Computed values

We ran rev-vdW-DF2 on the reaction RuCl* + H* → Ru* + HCl* on Al/Ru-terminated RuAl(110) (remark: this method missed its lab check; the path's real top is probably higher; probably too high; only an estimate, as no saddle converged) and found that its activation barrier from the separately adsorbed reactants is 2.39 eV.
We ran DFT (r2SCAN) on Fe diffusing by the vacancy mechanism in TiC (#225) (substituting for Ti, as a complex with a vacant Ti site) and found that its Bader charge of Fe (in the lowest state) is 0.96 e, its magnetic moment of Fe (in the lowest state) is 2.45 μB, its relaxation volume (in the lowest state) is -4.1 Å³ and its shortest Fe-C distance (in the lowest state) is 1.99 Å.
When the reaction O-H* + Zr(OMe)4 → O-Zr(OMe)3* + MeOH (first ligand exchange) on hydroxylated m-ZrO$_2$($\bar{1}$11) surface with 4.5 nm⁻² of bridging OH (lateral cell size 1.33 nm²) is calculated with r2SCAN+rVV10, the highest occupied level of the slab (after the step, with any gaseous product gone, relative to vacuum) is -6.11 eV, the lowest unoccupied level of the slab (after the step, with any gaseous product gone, relative to vacuum) is -1.67 eV and the change in the cell's outward dipole (after the step, with any gaseous product gone, from the surface before the step) is 0.31 e Å.
When an O atom (neighbours Ga at 1.86 Å (which has 4 O), Ga at 1.88 Å (4 O), Zn at 1.95 Å (4 O); 2.94 Å from the defect) at an O vacancy (charge +2; the missing O was bonded to 2 Ga and 1 Zn; nearest metals Ga at 2.3 Å, Ga at 2.5 Å, Ga at 2.6 Å, Zn at 3.1 Å and Ga at 3.4 Å) in amorphous Ga-Zn oxide (Ga:Zn = 2:1) (1 eV broadening, energy scale calibrated to ZnO's measured peak) is calculated with r2SCAN with half a core hole (remark: not checked against measurements; a learned potential made the glass), the peak cross-section of the O K-edge absorption (1st of 3 peaks) is 0.98 Mb, the peak cross-section of the O K-edge absorption (2nd of 3 peaks) is 0.89 Mb and the peak cross-section of the O K-edge absorption (3rd of 3 peaks) is 1.25 Mb.